First-principles data

Compound, Symmetry, Method, Bulk modulus [GPa]
cubic yttrium oxyfluoride, #216, r2SCAN, 156
cobalt iridium antimonide CoIrSb₆, #59, r2SCAN, 99
LiMoO3, R3c, r2SCAN+rVV10, 147
Cd2 S1 Se1, #26, r2SCAN, 56